DFT results

1. Hg₃Cd₄S₅Se₂ (Cm), Cl replacing Se (Cl(Se)) (next to 3 Cd and 1 Hg), substitution level 1/6: GAM ΔE_sub -0.67 eV
2. intermetallic MgZrNi₂Bi₂ (Fdd2), Nb replacing Zr (Nb(Zr)), substitution level 1/4: PET-MAD-S 1.6+D3(BJ) (machine-learned potential) ΔE_sub 1.95 eV
3. intermetallic Hf₅PtZn₄ (P4/mmm), Al replacing Zn (Al(Zn)) (next to 8 Hf, 1 Pt and 5 Zn), substitution level 1/16: DFT-PBEsol ΔE_sub -0.03 eV
4. Mg2HgZnTe4 (P-4m2), Ga substituting for Zn, 1 in 4: DFT-r2SCAN (remark: doubtful) ΔE_sub 0.92 eV
5. SnPb₂S₂Se (Pm), Br replacing S (Br(S)) (site 4 of 4), substitution level 1/8: DFT-r2SCAN ΔE_sub 0.36 eV
6. ordered Mg₀.₄Zn₀.₆S₀.₈Se₀.₂ (I4̄m2), Cl replacing S (Cl(S)) (next to 4 Zn), substitution level 1/12: DFT-r2SCAN ΔE_sub 2.01 eV
7. strontium rhodium aluminum silicide (SrRhAl₄Si₂) (P4/mmm), Ga replacing Al (Ga(Al)), substitution level 1/16: PET-OMAD-S (machine-learned potential) ΔE_sub 0.24 eV
8. intermetallic La₆Rh₂CoAu (R3), Pd replacing Rh (Pd(Rh)) (next to 1 Au and 6 La), substitution level 1/8: r²SCAN+SOC (remark: doubtful: it includes the strain energy of another functional's geometry) ΔE_sub 0.10 eV
9. SiO₂ (P6₃22), Nb replacing Si (Nb(Si)), substitution level 1/12: PET-OMat-S (machine-learned potential) (remark: doubtful: the cell's symmetry or starting geometry may have kept it from a lower structure) ΔE_sub 2.05 eV
10. copper manganese germanide (CuMn₂Ge₂) (P2/c), As replacing Ge (As(Ge)) (6-fold site), substitution level 1/12: MACE-MPA-0 (machine-learned potential) ΔE_sub 0.02 eV
11. full-Heusler AlAu₂Sc, Cd replacing Al (Cd(Al)), substitution level 1/8: DFT-PBEsol ΔE_sub 0.38 eV
12. ordered Cd₀.₇₅Zn₀.₂₅S₀.₂₅Se₀.₇₅ (Pm), In replacing Cd (In(Cd)) (site 1 of 3), substitution level 1/12: DFT (LDA) (remark: doubtful: it includes the strain energy of another functional's geometry) ΔE_sub 0.78 eV
13. ordered BaIn₂.₅Al₁.₅ (C222), Sn replacing Al (Sn(Al)) (5-fold site), substitution level 1/9: MACE-MPA-0 (machine-learned potential) ΔE_sub -0.17 eV
14. FeB-type ZrGe, Si replacing Ge (Si(Ge)), substitution level 1/16: PET-OMat-S (machine-learned potential) ΔE_sub -0.19 eV
15. YInV2O8 (I-4m2), Nb substituting for V (site 2 of 2), 1 in 6: DFT-HSE06 (remark: doubtful: it includes the strain energy of another functional's geometry) ΔE_sub -0.27 eV
16. D022 Al₃V (I4/mmm), Rh replacing vanadium (Rh(V)), substitution level 1/9: DFT-HSE06 ΔE_sub -0.55 eV
17. HfZr3Sb2As2 (P3m1), Zn substituting for As (next to 6 Zr), 1 in 8: DFT (LDA) (remark: doubtful: it includes the strain energy of another functional's geometry) ΔE_sub 2.80 eV
18. intermetallic Zr₃Ni (Cmcm), Zn replacing Ni (Zn(Ni)), substitution level 1/6: DFT-PBEsol ΔE_sub 0.88 eV
19. inverse Heusler GaCoMn₂ (F4̄3m), Cd replacing Mn (Cd(Mn)) (next to 4 Co and 4 Mn), substitution level 1/16: PET-OMat-S (machine-learned potential) ΔE_sub 1.96 eV
20. intermetallic Mg₃Pt₃Zn₂ (P6₃/mcm), Ga replacing Zn (Ga(Zn)), substitution level 1/8: DFT-HSE06 (remark: doubtful) ΔE_sub -0.17 eV
21. CdZn2S3 (P63mc), Au substituting for Zn (site 2 of 2), 1 in 16: r²SCAN+D3(BJ) ΔE_sub 3.01 eV
22. Sn₃TiS₄Te₄ (Cm), Cl replacing Te (Cl(Te)) (site 1 of 3), substitution level 1/8: DFT-PBEsol ΔE_sub -1.49 eV
23. intermetallic V₂MoCr (Fm3̄m), Hf replacing Mo (Hf(Mo)), substitution level 1/8: rev-vdW-DF2 (remark: doubtful: it includes the strain energy of another functional's geometry) ΔE_sub 1.18 eV
24. L21 AlCo₂Ta, Ni replacing Co (Ni(Co)), substitution level 1/16: MACE-MPA-0 (machine-learned potential) ΔE_sub 0.13 eV
25. TiRuAl5 (P4/mmm), Nb substituting for Ti, 1 in 4: DFT-r2SCAN ΔE_sub 0.27 eV
26. In₇As₅Sb₂ (I4̄m2), Sn replacing In (Sn(In)) (site 4 of 4), substitution level 1/14: DFT-r2SCAN ΔE_sub 1.12 eV
27. indium gallium sulfide (InGa₅S₆) (P3m1), Cd replacing In (Cd(In)), substitution level 1/4: vdW-DF-cx (remark: doubtful: it includes the strain energy of another functional's geometry) ΔE_sub 1.27 eV
28. ordered GaP₀.₆₂₅As₀.₃₇₅ (P1), Sb replacing As (Sb(As)) (site 3 of 3), substitution level 1/6: BEEF-vdW (remark: doubtful: it includes the strain energy of another functional's geometry) ΔE_sub 0.70 eV
29. tantalum titanium vanadium carbide (Ta₃Ti₂VC₆) (P1̄), Sn replacing Ta (Sn(Ta)) (site 2 of 2), substitution level 1/6: DFT-HSE06 ΔE_sub 6.67 eV
30. Zr3Pd4 (R-3), Ni substituting for Pd (site 2 of 3), 1 in 16: DFT-r2SCAN ΔE_sub 0.98 eV
31. Gd₂Ge₂O₇ (P1), Si replacing Ge (Si(Ge)) (site 4 of 4), substitution level 1/8: MACE-MPA-0 (machine-learned potential) ΔE_sub -3.40 eV
32. intermetallic Ba₂CaMg₃ (P4/mmm), La replacing Ca (La(Ca)), substitution level 1/4: DFT-r2SCAN ΔE_sub -0.09 eV